amorphous phase of In-Ga-Zn-O with 2:3:1 cation stoichiometry, O atom (bonded to 3 In and 1 Zn; 3.02 Å from the defect) at an O vacancy holding one H (charge +1; as H on metal; the missing O was bonded to 2 In and 2 Ga; nearest metals Ga at 1.9 Å, In at 2.3 Å, Ga at 2.5 Å, In at 2.8 Å and Ga at 3.6 Å); r²SCAN (remark: not checked against measurements; a learned potential made the glass; without the cell's charged background, about 0.2 eV higher per unit of positive charge; with the core hole its sign may differ); ΔEB(O 1s, initial state) with respect to the pristine-film O average -0.03 eV; defect-induced initial-state shift in the O 1s binding energy of the same atom 0.32 eV